a Zn adatom on Ru(10-10) was studied in PBEsol, where its dTS(ad–Ru), shortest, lowest-barrier hop equals 2.44 Å, its saddle-point height over the outermost atom of the clean surface, lowest-energy hopping path equals 1.63 Å, its Bader charge in the transition state (TS) of the easiest hop equals 0.21 e and its unsigned Hirshfeld spin moment of the adatom in the transition state for the easiest hop equals 0.00 Bohr magnetons.